| Formula | System | Method | Remark | Result |
|---|---|---|---|---|
| individual Zn adatom on top of the second pseudomorphic Zn layer on Cu(100) | - | r²SCAN+rVV10 | the adatom is metastable, as it's lower once it enters or rearranges the surface; the adatom is partly embedded, or the surface buckles under it; the added element's arrangement is assumed | d(ad–Zn), shortest, most stable site 2.46 Å; adatom height at the lowest-energy site, relative to the outermost atom of the clean surface 1.35 Å; net atomic charge from Bader analysis at the most stable site 0.02 e; magnitude of the adatom's Hirshfeld magnetic moment (spin only) at the lowest-energy site 0.00 μB |
| F-covered monoclinic ZrO2(-111), 18.0 F atoms/nm² | reaction Zr(CH3)4* → Zr vacancy + Zr(CH3)4(g) at a top Zr atom (originally bonded to 6 F; already out on the surface, 6.4 Å from its lattice site), in a rebuilt form of the surface, 1.33 nm² cell | rev-vdW-DF2//r²SCAN+rVV10 | not checked against measurements; the surface has many rebuilt forms, and lower ones may exist; the surface is metastable, as it has a lower form | desorption energy of the etching product 1.35 eV |
| bare In0.5Ga0.5As(110) surface | surface As atom (bonded to Ga and As, and to Cl of the adsorbate; 0.1 Å above the adsorbate-free surface's top heavy atom) beside reacted ClF3 (split into Cl (on As and In), F (on Ga), F (on In) and F (on Ga and In)), coverage 0.69 per nm² | r²SCAN on r²SCAN+rVV10 geometries | the alloy is an ordered stand-in; other products may be lower; less sure, as electrons probably drifted into a level that the hole pulls down | QTAIM charge of As in the presence of the core hole, including the hole's charge 0.01 e |
| Si-terminated C49-TiSi2(021) with one Ti atom 4.2 Å below the surface replaced by In | axes a < c < b | rev-vdW-DF2 | this method missed its lab check on pure metals; the real surface would probably be partly covered by its own adatoms | energy change on replacing one titanium atom with indium drawn from gaseous InH3 less 3/2 H2, the removed atom going to solid titanium 3.12 eV |
| a-In-Ga-O (cation ratio In:Ga = 1:2) | O atom (bonded to 1 In and 3 Ga; 2.75 Å from the defect) at an O vacancy holding two H (charge +2; as one H on metal and a hydroxyl; the missing O was bonded to 2 In and 1 Ga; nearest metals Ga at 1.9 Å, In at 2.7 Å, Ga at 3.0 Å, Ga at 3.2 Å and In at 3.4 Å) | DFT (r2SCAN) | such values missed their lab check; a learned potential made the glass | ¹⁷O C_Q 2.14 MHz; electric field gradient asymmetry parameter 0.69 |
| a-Ga-Zn-O (cation ratio Ga:Zn = 1:5) | Zn atom (bonded to 4 O; 3.46 Å from the defect) at an O vacancy (charge 0; the missing O was bonded to 4 Zn; nearest metals Zn at 1.3 Å, Zn at 1.7 Å, Zn at 1.8 Å, Zn at 2.9 Å and Zn at 3.5 Å) | LAK on r²SCAN geometries | such values missed their lab check; a learned potential made the glass | ⁶⁷Zn quadrupole coupling constant (C_Q) 12.8 MHz |
| HfO2(001) (monoclinic, fluorinated, bridging F: 7.6 nm⁻²) | N atom (bonded to N) of intact adsorbed N2O, coverage 0.95 per nm² | r²SCAN on r²SCAN+rVV10 geometries | one of several forms of this termination; the surface is metastable, as it has a lower form | Bader charge on N in the ground state 0.54 e |
| Si(001)-(2×1) slab with the remaining surface sites passivated by hydrogen | band of the antisymmetric Ge-H stretch of GeH2 bonded to two Ge (one mode per cell) at the reacting site after the step Ge2H6(g) → Ge2H5* + H* (at the two atoms of one dimer (bare Ge and bare Ge)), 2.4 nm² cell | rev-vdW-DF2 | not checked against measurements; the product may have lower forms | IIR per cell (E ⊥ surface) 5.3 km/mol |